DFT results

[PBEsol] VBaS₃ (110) surface in C222₁, No. 20, 11.4 Å thick layer: workfunction = 3.4 eV
[r2SCAN] CoIrSrSi₂ (100) surface in I4̄m2, No. 119, 8.0 Å thick layer: workfunction = 3.9 eV
[vdW-DF] BaNi3Ga2 in P-1, (100) surface, 8.2 Å film: workfunction = 2.3 eV
[HSE06] Ir₂EuSi₂ (100) surface in I4/mmm, No. 139, 8.1 Å thick layer: workfunction = 4.3 eV
[BEEF-vdW] Nb₂ZrC₂ (100) surface in Immm, No. 71, 6.4 Å thick layer: workfunction = 3.6 eV
[HISS] Mg2YGa4 in C2/c, (001) surface, 8.7 Å film: workfunction = 4.0 eV
[PBEsol] Ni₃Pt₂Co₂ (112̄0) surface in R3m, No. 160, 5.2 Å thick layer (remark: doubtful: the cell isn't fully relaxed): workfunction = 4.8 eV
[r2SCAN+D3(BJ)] Y2Ta2C3 in C2/m, (001) surface, 16.3 Å film: workfunction = 3.9 eV
[GAM] NiIr₄Y₅ (110) surface in P4/mmm, No. 123, 4.7 Å thick layer: workfunction = 3.2 eV
[r2SCAN] CaYCu2Ge2 in P-3m1, (11-20) surface, 4.2 Å film: workfunction = 3.2 eV
[HSE06] C54 TiGe₂ (110) surface in Fddd, No. 70, 4.3 Å thick layer (remark: doubtful): workfunction = 4.0 eV
[PBEsol] Sc₆GeS₅ (010) surface in C2/m, No. 12, 11.0 Å thick layer: workfunction = 3.1 eV
[TM] Mo₂TaTi (001) surface in Cmcm, No. 63, 9.0 Å thick layer: workfunction = 4.7 eV
[HSEsol] Zn₄CuAu₂ (0001) surface in R3̄m, No. 166, 6.8 Å thick layer (remark: doubtful): workfunction = 3.9 eV
[r2SCAN] MnFe2Ge, (110) film, about 8 Å thick, with Co for the outermost Fe (remark: doubtful): workfunction = 4.5 eV
[PBEsol] In₂AuBaSi (100) surface in I4mm, No. 107, 6.9 Å thick layer: workfunction = 3.7 eV